Computed values

With TASK on r2SCAN geometries, we obtain for Si-doped GaP (F-43m, 3.9×10²⁰ cm⁻³, 1.56% of P sites substituted) (periodically repeated neutral dopants, lattice constants fixed at the undoped r2SCAN values, no SOC) (remark: the same calculation in HSE06 missed its lab check) a m*<sub>h</sub>,opt of 0.464 m₀ and an unscreened Drude plasma energy of 1.07 eV.
Calculations on the Si-Si pair (Si<sub>B</sub>–Si<sub>B</sub>) in cubic boron monoarsenide (global-minimum configuration found for each charge state) with DFT-r2SCAN (remark: the pair may not be bound; not checked against measurements) yield a defect relaxation volume in charge state +1 at E<sub>F</sub> = E<sub>VBM</sub> of 27.3 Å3, a relaxation volume (charge state +1, electron reservoir at the CBM) of 26.1 Å3, a lowest (most negative or least positive) strain derivative of the formation energy among defect orientations, (001) biaxial tension, charge state +1, Fermi level at the valence band maximum of -385 meV/%, a largest (most positive) strain derivative of the formation energy among defect orientations, (001) biaxial tension, charge state +1, Fermi level at the valence band maximum of -336 meV/%, a strain derivative of the defect formation energy for uniaxial stress along [110] (tensile strain positive), charge state +1, E<sub>F</sub> at the VBM, minimum over defect orientations of -196 meV/% and a max. dE_f/dε over orientations (uniaxial stress ∥ [110], tensile ε > 0, q = +1, E<sub>F</sub> = E<sub>VBM</sub>) of -134 meV/%.
With LAK on r2SCAN geometries, we obtain for an O atom (bonded to 2 In and 1 Zn at 1.94 to 2.19 Å) in amorphous In-Ga-Zn oxide (In:Ga:Zn = 5:1:6) (defect-free, quenched sample 5) (remark: such values missed their lab check; a learned potential made the glass) a C_Q (e²qQ/h) of ¹⁷O of 3.97 MHz.
With DFT-r2SCAN, we obtain for an O vacancy with added H near the interface of orthorhombic Hf0.5Zr0.5O2(100) on amorphous SiO2 (0.3 Å into the orthorhombic Hf0.5Zr0.5O2 from interface 2) (remark: one site in one model; the defect moves or rebonds away from this site; the passivant doesn't stay bonded at the defect; includes a wider rearrangement of the stack; its depth differs with its charge; not checked against measurements) a passivation reaction energy (negative if exothermic) exchanging atoms with H<sub>2</sub> molecules, Fermi level at mid-gap of orthorhombic Hf<sub>0.5</sub>Zr<sub>0.5</sub>O<sub>2</sub> of 0.07 eV.
Calculations on an added N atom (bonded to 1 Al at 1.84 Å, 2 Hf at 2.04 to 2.10 Å and 1 Ti at 2.44 Å; 1.6 Å into the amorphous HfO2 from the electrode's outer plane) at N on O's site (1.6 Å into the amorphous HfO2 from the electrode's outer plane) in a stack of amorphous HfO2 between Ti3AlC(001) electrodes with r2SCAN ΔSCF (remark: atoms' shifts narrowly missed their lab check; one small model of the interface; the stack's own moments are left out; the oxide's binding energies are probably too high) yield a N 1s XPS peak position in binding energy (E<sub>F</sub> = 0, calibrated to one measured peak) of 396.17 eV.
With ωB97M-V/SMD//B3LYP-D4, we obtain for Ge–Si bond oxidation by aqueous H<sub>2</sub>O<sub>2</sub>/HF in the Ge(OH)<sub>3</sub>-SiH<sub>3</sub> cluster model of SiGe (1 mol dm⁻³ preassociated etchant, 3 further water molecules treated explicitly, oxidation in more than one elementary step) (remark: this method missed its lab check; ωB97M-V's barriers for Ge and SiGe are far above those from measured etch rates) an effective activation Gibbs energy at 25 °C (maximum rise above the lowest preceding minimum, reactants included) of 84.6 kJ mol⁻¹ and a base-10 logarithm of the per-bond Eyring rate in s⁻¹ at 25 °C and a pre-associated etchant concentration of 1 mol L⁻¹ of -2.0.
With optB86b-vdW on r2SCAN geometries, we obtain for substitutional Be on the Si site in NiSi (nickel monosilicide) [Pnma] (rich limits from the elemental reference phases or the onset of spontaneous vacancy formation, neglecting secondary compound phases) (remark: not checked against measurements) a solution energy of Be under Ni-rich conditions, relative to bulk Be of -0.58 eV and a solution energy of Be under Si-rich conditions, relative to bulk Be of 0.40 eV.
Calculations on interstitial Sb in amorphous BN with sp²-hybridized bonding (charge state +1, E<sub>F</sub> at midgap, averaged over the lowest-energy site of each cell) with HSE06 on r2SCAN geometries (remark: not checked against measurements; the glass is a bond-switching model; the guest binds to a flaw of the glass in some cells; the glass settled further in some cells) yield a dissolution energy with respect to a free Sb atom of -0.98 eV.